First-principles data

We ran MACE-MPA-0+D3(BJ) (machine-learned potential) on CdHgZn2SeS3 in #6 and found that its heat of formation is -0.6 eV per atom.

We ran DFT-PBEsol on a free-standing 2D crystal of Ge2Al2S5 in #164 (1 monolayer) (remark: doubtful: it includes the strain energy of another functional's geometry) and found that its heat of formation is -0.7 eV per atom.

We ran DFT (r2SCAN) on ScGa3O6 in R3 (remark: doubtful: it includes the strain energy of another functional's geometry) and found that its heat of formation is -2.5 eV per atom.

When ZnSiN2 (zinc silicon nitride) in #156 is calculated with PBE+D3 (remark: doubtful: it includes the strain energy of another functional's geometry), the heat of formation is -0.5 eV per atom.